DFT results

According to r2SCAN, Pd4Cu3As in I4/mmm (remark: elastically unstable) has a density of 10.5 g/cm³.
At the r2SCAN level, U2Mo in Fmmm shows a density of 16.8 g/cm³.